Calculated properties

- MgPd$_{4}$Zn$_{2}$Ga (#123): DFT (r2SCAN) lattice parameter along the a axis 4.094 angstrom, c-axis lattice parameter 6.894 angstrom, density 9.346 g/cm³, nearest-neighbor distance averaged over all atoms 2.653 angstrom
- BaSr2Tl3S3Cl3 (Cm), -2% biaxial strain in the (001) plane: DFT (r2SCAN) lattice parameter along the a axis 7.395 angstrom, lattice parameter b 12.81 angstrom, c-axis lattice parameter 8.395 angstrom, density 4.931 g/cm³, nearest-neighbor distance averaged over all atoms 2.968 angstrom, shortest bond length from Sr to its first coordination sphere 2.928 angstrom
- ordered Sc$_{0.5}$Ga$_{0.5}$N (#166), 7.5 GPa: DFT (r2SCAN) lattice parameter along the a axis 3.087 angstrom, c-axis lattice parameter 14.71 angstrom, density 5.857 g/cm³, nearest-neighbor distance averaged over all atoms 2.148 angstrom, shortest bond length from Sc to its first coordination sphere 2.195 angstrom, maximum first-shell bond length around scandium 2.195 angstrom
- ordered Ge$_{0.75}$Si$_{0.25}$ (#115), 2 GPa: DFT-PBEsol lattice parameter along the a axis 3.944 angstrom, c-axis lattice parameter 5.562 angstrom, density 4.720 g/cm³, nearest-neighbor distance averaged over all atoms 2.404 angstrom, shortest bond length from Ge to its first coordination sphere 2.395 angstrom, maximum first-shell bond length around germanium 2.432 angstrom
- K$_{2}$NaZnF$_{6}$ (#225): DFT (r2SCAN) lattice parameter along the a axis 8.253 angstrom, density 3.315 g/cm³, nearest-neighbor distance averaged over all atoms 2.155 angstrom
- GeSi6C (R3m): DFT (r2SCAN) lattice parameter along the a axis 3.712 angstrom, c-axis lattice parameter 36.50 angstrom, density 2.896 g/cm³, nearest-neighbor distance averaged over all atoms 2.193 angstrom, shortest bond length from C to its first coordination sphere 1.899 angstrom, maximum first-shell bond length around carbon 1.899 angstrom
- CuAg2C3N3S3 (Cm), +2.4% biaxial strain in the (001) plane: DFT (r2SCAN) lattice parameter along the a axis 7.258 angstrom, lattice parameter b 12.55 angstrom, c-axis lattice parameter 6.031 angstrom, density 2.947 g/cm³, nearest-neighbor distance averaged over all atoms 1.523 angstrom, shortest bond length from S to its first coordination sphere 1.659 angstrom
- defect chalcopyrite CdIn2Te4 (I-4), at 2 GPa: DFT (r2SCAN) lattice parameter along the a axis 6.212 angstrom, c-axis lattice parameter 12.35 angstrom, density 5.942 g/cm³, nearest-neighbor distance averaged over all atoms 2.790 angstrom, shortest bond length from In to its first coordination sphere 2.785 angstrom, maximum first-shell bond length around indium 2.799 angstrom [measured: CdIn2Te4 (defect chalcopyrite, I-4) at ambient pressure: a = 6.205, c = 12.41 Å (298 K), density = 5.9 g/cm³]